First-principles data

With r²SCAN, we obtain for tetragonal WCr3 [P4/mmm] an Im ε_inter at ħω = 3 eV of 30 and an Im ε_inter at ħω = 5 eV of 14. With r²SCAN, we obtain for monoclinic NbP4O12 [C2/c] a ΔHf of -2.33 eV atom⁻¹. With HSE06, we obtain for Tl6AtBr5 [C2/m] a theoretical min. direct gap of 2.52 eV, a theoretical band gap with SOC of 2.07 eV and a theoretical direct gap Eg,dir with spin-orbit coupling included of 2.07 eV. Calculations on cubic Sr2CdWO6 with r²SCAN yield an electron effective mass m* of 2.30 mₑ. With r²SCAN, we obtain for SrCaCuO3 [Imm2] a site-averaged Cu spin moment (incl. induced contributions) of 0.57 μB. With r²SCAN, we obtain for tetragonal Sr3Cu2O4F2 [I4/mmm] a band gap pressure coefficient of 1.6 meV/GPa, a theoretical volumetric deformation potential of the energy gap of -0.17 eV, a theoretical V(∂Eg^dir/∂V) of -0.31 eV, a volume dependence of the magnetic moment, ∂ln m/∂ln V of 0.21 and a K of 105 GPa. Calculations on tetragonal ScHfZnIn [P4mm] with r²SCAN yield a R at λ = 450 nm of 49 %, a R at λ = 550 nm of 50 %, a R at λ = 633 nm of 52 % and a R at λ = 650 nm of 53 %. With HSE06, we obtain for trigonal Na2SnBr6 [P-31m] a theoretical min. direct gap of 2.95 eV, a theoretical band gap with SOC of 2.84 eV and a theoretical direct gap Eg,dir with spin-orbit coupling included of 2.84 eV. Calculations on trigonal Cs2Gd2Se3S [P3m1] with r2SCAN+rVV10 yield a theoretical band gap of 2.17 eV. Calculations on tetragonal Hf2MnPd [P4/mmm] with r²SCAN yield a ⟨q_Bader⟩(Hf) of 1.32 e, a ⟨q_Bader⟩(Mn) of -1.21 e and a ⟨q_Bader⟩(Pd) of -1.44 e. Calculations on tetragonal La5PdCu2 [I4/mcm] with r²SCAN yield a mean Bader basin volume V_Bader of La of 27.9 Å³, a mean Bader basin volume V_Bader of Pd of 33.4 Å³ and a mean Bader basin volume V_Bader of Cu of 24.4 Å³. With r²SCAN, we obtain for tetragonal Ru2GaGe [P4/mmm] a size of the Ga NMR quadrupolar coupling CQ of 7.22 MHz, a highest nuclear quadrupole resonance frequency of gallium of 3.61 MHz, a principal EFG component Vzz at the Ge site of 1.91 ×10²¹ V/m², a Ge quadrupolar asymmetry parameter ηQ of 0.00, a size of the Ge NMR quadrupolar coupling CQ of 9.06 MHz and a highest nuclear quadrupole resonance frequency of germanium of 1.51 MHz.